Simulation summary

Compound	Space group	Case	Theory	Remark	Result
Si substituting for Ti at the asymmetric 82° grain boundary (-1 3 -2)/(-1 0 1) in C54 TiSi2	-	lowest arrangement found, 4.97 antisite atoms per nm², with a the shortest axis and c the longest	PBEsol + Landauer transport	the same calculation in r2SCAN missed its lab check on pure metals' clean boundaries	specific resistance 2.52 fΩ m²; mean electron reflection probability (incident from the (-1 3 -2) grain) 61.2 %; mean electron reflection probability (incident from the (-1 0 1) grain) 62.1 %; Landauer conductance per area 0.2442 ×10¹⁵ S/m²
interstitial H2 molecule in amorphous In-Ga-Zn oxide (In:Ga:Zn = 1:1:4)	-	mean over sites beside voids	HSE06 (relaxed in HSE06) + transition-state theory with r²SCAN prefactors	a learned potential made the glass; not checked against measurements	log10 of the lowest-barrier hop's rate per second (charge 0, H2 moves to another place, at 100 °C) 0.0; log10 of the lowest-barrier hop's rate per second (charge 0, H2 moves to another place, at 250 °C) 3.5; log10 of the lowest-barrier hop's rate per second (charge 0, H2 moves to another place, at 400 °C) 5.4
polar o-phase (Pca21) Hf0.5Zr0.5O2(001) with RuAl(110) top and bottom contacts shorted together	-	6 cation planes thick, ordered alloy, CsCl-type RuAl strained to fit the film, abrupt single-domain model, polarization counted from cubic fluorite	r²SCAN+rVV10	not checked against measurements; the film is so thin that its interfaces distort its middle	out-of-plane zero-field polarization of the structure in the film's middle (counted from cubic fluorite) 54.5 μC/cm²; electric displacement field in the film's middle 54.1 μC/cm²; out-of-plane strain in the film's middle (relative to the bulk at the same in-plane lattice) -0.2 %
AlN (aluminium nitride)	F-43m, no. 216	extrinsic (extra-plane) stacking fault on (111)	HSE06 on r²SCAN geometries	not checked against measurements	fault energy -184 mJ/m²
Al3V (vanadium trialuminide)	I4/mmm, no. 139	0.2 at.% excess Al, D022 structure	PBEsol + transition-state theory with r²SCAN vibrations	the same calculation in r2SCAN missed its lab check on diffusion in compounds; a lower path may exist; uses lower magnetic states in which it wasn't relaxed	Arrhenius activation energy at 300 °C of the net-transport (not tracer) diffusivity of V (along c) 4.78 eV; log10 of the net-transport (not tracer) diffusivity of V in cm²/s at 100 °C (along c) -64.2; log10 of the net-transport (not tracer) diffusivity of V in cm²/s at 300 °C (along c) -41.7; log10 of the net-transport (not tracer) diffusivity of V in cm²/s at 400 °C (along c) -35.5
clean InP(110) slab	-	O atom (bonded to H and C, and to In of the surface) of intact adsorbed MeOH, coverage 0.68 per nm²	PBEsol ΔSCF on r²SCAN+rVV10 geometries	its lab check passed, but had no case like this	core-level O 1s binding energy (from the vacuum level of the adsorbate-free surface, calibrated to one measured line) 538.24 eV
gas-phase reaction cyclo[CH(SiCl3)CHCHCHCH] → cyclo[C(SiCl3)CHCHCHCH] + H	-	-	a collision-limit estimate on r²SCAN-D4//PBE0-D3(BJ) with Lindemann falloff	not checked against measurements	log10 of an upper bound on the rate constant in s⁻¹ (300 °C, in 100 Pa of N2) -12.5
bare Ru(0001)	-	surface Ru atom (bonded to 9 Ru, and to N of the adsorbate; 0.2 Å above the adsorbate-free surface's top heavy atom; one of 3 alike) beside intact adsorbed HfCp(NMe2)3, coverage 0.99 per nm²	r²SCAN+rVV10	-	shortest bond length Ru-Ru 2.65 Å; longest bond length Ru-Ru 2.83 Å; bond length Ru-N (to the adsorbate) 2.20 Å
AlAs (aluminium arsenide)	-	Hf incorporated on the Al sublattice	HSE06	a further charge may be stable; this method missed its lab check	highest stable charge 1 e; lowest stable charge 0.00 e
Al(CH3CH(CH2)CH3)2Br* → Al(CH3CH(CH2)CH3)2* + Br* on the Al-terminated Al3Ta(110) surface	-	-	optB88-vdW//rev-vdW-DF2	this method puts whole depositions too far uphill	reaction energy (each species adsorbed separately) 0.23 eV
W(CO)2⁺ + PH3 + 2e⁻ channel in electron ionization of gas-phase W(CO)2(PH3)	-	-	PBE0-D3(BJ)//ωB97X-D3(BJ)	not checked against measurements; a ground state's spin is unsure	thermochemical threshold energy at 0 K 9.45 eV
interstitial O near the interface of SiO2 on Si3N4	-	2.4 Å into the amorphous Si3N4 from interface 1, bonded to 2 Si at charge 0, bonded to 2 Si at charge -2	HISS	one site in one model; a metastable level in HSE06; the same calculation in HSE06 missed its lab check	transition level above valence band of amorphous Si3N4 (0/-1) 2.92 eV; transition level above valence band of amorphous Si3N4 (-1/-2) 2.00 eV
an isolated pair of neutral Al and Pt atoms	-	lowest electronic state found	scalar-relativistic r²SCAN	-	highest occupied orbital energy (2 Å apart) -5.09 eV
ZnInGaO4 (IGZO)	R3m, no. 160	As incorporated on the Ga sublattice, ordered model, neutral	HSE06 (partly with r²SCAN force constants) + T-matrix	not checked against measurements; the real, disordered material conducts heat much less well	resonant phonon-scattering frequency 2.0 THz
substitutional Ti on Al sites at the (112)[1-10] symmetric tilt grain boundary of θ-phase CuAl2	-	substituting for Al 3.1 Å from the boundary plane, one solute atom per 0.83 nm²	r²SCAN	not checked against measurements	segregation energy from a substitutional site in bulk CuAl2 (negative if bound) -0.15 eV
O vacancy with 2 added H atoms near the amorphous SiO2/amorphous InGaZnO4 interface	-	5.6 Å into the amorphous SiO2 from interface 1	HSE06	one site in one model; shallow levels aren't counted; the passivant doesn't stay bonded at the defect; includes a wider rearrangement of the stack	stable charge across the gap of amorphous InGaZnO4 4 e
wurtzite AlN with Ca on 16.7% of the cation sites and Ta on 8.33% of the cation sites	-	stress-free, one quasi-random Al36Ca8Ta4N48 cell, single domain	HSE06	not checked against measurements	piezoelectric constant e33 1.61 C/m²; piezoelectric constant e31 -0.53 C/m²; piezoelectric constant e15 -0.37 C/m²; piezoelectric constant e31,f of a clamped film -1.26 C/m²
the reaction Ni(cyclo[C(CHCH3)CHCHCHCH])(EtCp)* → Ni(EtCp)* + cyclo[C(CHCH3)CHCHCHCH]* on Ni/Si-terminated NiSi(111)	-	-	rev-vdW-DF2	this method missed its lab check; the barrier may be far too high, as the path may not begin at the reactant's lowest pose	activation barrier from the adsorbed reactant 0.51 eV
Be-Ge co-doped wurtzite AlN with 16.7% Be and 16.7% Ge on the cation sites	-	stress-free, one quasi-random Al32Be8Ge8N48 cell	r²SCAN+rVV10	-	effective coordination number of N 3.9; mean bond length of N 1.866 Å
reaction 8/3 MoSi2(s) + Mo(CO)6(g) → 3 SiO2(s) + 11/3 MoC(s) + 7/3 SiC(s)	-	-	RPBE//rev-vdW-DF2	this method missed its lab check, putting depositions too far uphill	electronic reaction energy -11.24 eV; reaction free energy with each gas at 1 bar (200 °C) -9.18 eV; reaction free energy with each gas at 1 bar (300 °C) -8.74 eV; reaction free energy with each gas at 1 bar (400 °C) -8.31 eV
homogeneous gas-phase ligand metathesis ScCl3 + SiH3N(CH3)2 → Sc(N(CH3)2)Cl2 + SiH3Cl	-	-	PW6B95-D3(BJ)//ωB97X-D3(BJ)	not checked against measurements	reaction enthalpy at 298 K 37.2 kJ/mol
Dy2O3 (dysprosium sesquioxide)	Ia-3, no. 206	N incorporated on the O sublattice	r²SCAN	the spin is unsure; 4f moments left out	local moment on the N atom (charge 0, in its PAW sphere) 0.53 μB
black elemental phosphorus	-	-	optB88-vdW	-	change in relaxed volume from rev-vdW-DF2's 4.4 %
pair of neutral Na and In atoms in vacuum	-	lowest electronic state found, relative to the separate atoms	scalar-relativistic CCSD(T)	not checked against measurements	interaction energy (0.5 Å apart) 1051.3 eV; interaction energy (0.6 Å apart) 597.1 eV; interaction energy (0.7 Å apart) 362.8 eV; interaction energy (0.8 Å apart) 233.0 eV; interaction energy (0.9 Å apart) 152.6 eV; interaction energy (1 Å apart) 97.13 eV
atomic F adsorbate on the W(110) slab	-	the most weakly bound atom of an adsorbed layer of 5.3 F atoms/nm² (3 per cell), with the others left on the surface, most stable site	rev-vdW-DF2	-	vibrational frequency of F in the fixed host (lowest of three modes) 112 cm⁻¹; vibrational frequency of F in the fixed host (middle of three modes) 212 cm⁻¹; vibrational frequency of F in the fixed host (highest of three modes) 408 cm⁻¹
reaction Zr(N(CH3)2)(Cp)* → Zr(Cp)* + N(CH3)2* on Si-terminated ZrSi2(021) (axes c < a < b)	-	-	optB88-vdW//rev-vdW-DF2	this method puts whole depositions too far uphill	reaction energy (each species adsorbed separately) -0.68 eV
non-crystalline In–Ga–Zn oxide with [In]:[Ga]:[Zn] = 1:4:1	-	O atom (bonded to 3 Ga; 3.03 Å from the defect) at an O vacancy (charge +2; the missing O was bonded to 3 Ga; nearest metals Ga at 1.8 Å, Ga at 2.1 Å, Ga at 2.3 Å, In at 2.8 Å and Ga at 3.3 Å)	r²SCAN	not checked against measurements; a learned potential made the glass; includes a lasting rearrangement of the glass; without the cell's charged background, about 0.2 eV higher per unit of positive charge; with the core hole its sign may differ	initial-state O 1s binding-energy shift (relative to its element's mean in the defect-free film) -0.15 eV; initial-state O 1s binding-energy shift (relative to the same atom without the defect) -0.56 eV
monoclinic hafnium(IV) oxide	P21/c, no. 14	pair made of Sn incorporated on the Hf sublattice and an O monovacancy, charge 0, on the O site with 3 Hf at 2.04 to 2.14 Å, atom: O with 3 Hf at 2.14 to 2.24 Å and 1 Sn at 2.38 Å, 2.4 Å from the defect	PBEsol ΔSCF on r²SCAN geometries	such values missed their lab check	core-level O 1s binding-energy shift (relative to the same site in the perfect crystal) -0.45 eV; core-level O 1s binding-energy shift (relative to the mean over O's sites in the perfect crystal) -0.21 eV
clean NiAl(110) slab	-	O atom (bonded to 2 Al and Ni of the surface) of reacted N2O (split into N2 (on Ni) and O (on Al and Ni)), coverage 1.08 per nm²	RPBE ΔSCF on r²SCAN+rVV10 geometries	not checked against measurements; other products may be lower	core-level O 1s binding-energy shift (relative to O bonded to N in gaseous N2O, after adding the adsorbate-free surface's work function) -7.22 eV
gas-phase dissociative ionization e⁻ + Co(OMe) → Co + OCH3⁺ (rearranged) + 2 e⁻	-	-	PBE0-D3(BJ)//ωB97X-D3(BJ)	not checked against measurements; a ground state's spin is unsure	thermochemical threshold energy at 0 K 10.15 eV
initially pristine wurtzite-phase ZnO (10-10) after 1 O → 2 Br exchange at 6.0 O per nm²	-	1.34 nm² cell	r²SCAN+rVV10	from a provisional projection	mean Br-Zn ICOHP (added Br bonded to 2 Zn) -1.70 eV; mean Br-Zn bond order ICOBI (added Br bonded to 2 Zn) 0.27
methylated a-SiO2 (SiOCH model) with 2.8 Si-CH3 and 1.4 OH per nm²	-	MoO2Cl2 adsorbed on a full inhibitor layer of acetic acid (bound by AcOH + OH* → C2H3O2* + H2O; 0.7 per nm²), 1.45 nm² cell	optB88-vdW//r²SCAN+rVV10	not checked against measurements; one patch of a glass that a learned potential made; the slab may have a lower form	molecular adsorption energy (negative if bound) -0.62 eV